O6SbScZn2 (R3, no. 146), neutral Sc vacancy defect, 40-atom cell by r²SCAN → mean radial displacement of the defect's first coordination shell (positive outward) 0.112 Å, max. displacement of host atoms 0.485 Å
ordered ZnS0.5Se0.5 (Pmc21, no. 26), neutral Se vacancy defect (site 1 of 2), 32-atom cell by r²SCAN → mean radial displacement of the defect's first coordination shell (positive outward) -0.284 Å, max. displacement of host atoms 0.682 Å
BaLaAuTe3 (Cmcm), neutral La vacancy, 36-atom cell by r²SCAN → mean radial displacement of the defect's first coordination shell (positive outward) 0.064 Å, max. displacement of host atoms 0.403 Å
AuCoO2 (P63/mmc, no. 194), neutral Co vacancy defect, 32-atom cell by r²SCAN → mean radial displacement of the defect's first coordination shell (positive outward) 0.117 Å, max. displacement of host atoms 0.127 Å
ordered Hf0.5Zr0.5O2 (I41md, no. 109), neutral Hf vacancy defect, 48-atom cell by r²SCAN (remark: doubtful: the result may have an error that comes from the set-up or the analysis) → mean radial displacement of the defect's first coordination shell (positive outward) 0.037 Å
In2BAs3 (P3m1), neutral B vacancy (site 2 of 2), 48-atom cell by r²SCAN → mean radial displacement of the defect's first coordination shell (positive outward) -0.882 Å, max. displacement of host atoms 0.882 Å
La5AgTe8 (I-4), neutral Ag-on-Te antisite (site 1 of 2), 28-atom cell by r²SCAN → mean radial displacement of the defect's first coordination shell (positive outward) -0.155 Å, max. displacement of host atoms 1.333 Å
CGe8Sn (Cm, no. 8), neutral Ge vacancy defect (site 5 of 8), 30-atom cell by r²SCAN (remark: doubtful: a label or description may not fit the structure that was computed) → mean radial displacement of the defect's first coordination shell (positive outward) -0.598 Å
AuO2Y (P63/mmc, no. 194), neutral Y vacancy defect, 32-atom cell by r²SCAN → mean radial displacement of the defect's first coordination shell (positive outward) 0.259 Å, max. displacement of host atoms 0.259 Å
Rh3CoAl4 (P4/mmm), neutral Rh-on-Al antisite (8-fold site), 32-atom cell by r²SCAN → mean radial displacement of the defect's first coordination shell (positive outward) 0.049 Å, max. displacement of host atoms 0.052 Å
Al4CoRh2 (P4/mmm, no. 123), neutral Al-on-Co antisite, 28-atom cell by r²SCAN → mean radial displacement of the defect's first coordination shell (positive outward) 0.032 Å, max. displacement of host atoms 0.084 Å
AlGa7Se7Te (P3m1, no. 156), neutral Se vacancy defect (site 6 of 7), 48-atom cell by r²SCAN+D3(BJ) → mean radial displacement of the defect's first coordination shell (positive outward) -0.380 Å, max. displacement of host atoms 0.380 Å
AlHf2Pt2Sb (Fdd2, no. 43), neutral Sb-on-Al antisite, 24-atom cell by r²SCAN → mean radial displacement of the defect's first coordination shell (positive outward) 0.076 Å, max. displacement of host atoms 0.078 Å
Rh2YZn3 (P6/mmm, no. 191), neutral Zn vacancy defect, 36-atom cell by r²SCAN → mean radial displacement of the defect's first coordination shell (positive outward) -0.047 Å, max. displacement of host atoms 0.089 Å
AuNbRu (Cmcm, no. 63), neutral Nb vacancy defect, 36-atom cell by r²SCAN → mean radial displacement of the defect's first coordination shell (positive outward) -0.015 Å, max. displacement of host atoms 0.097 Å
Ge2Mn2Y (I4/mmm, no. 139), neutral Y-on-Mn antisite, 25-atom cell by r²SCAN → mean radial displacement of the defect's first coordination shell (positive outward) 0.184 Å, max. displacement of host atoms 0.188 Å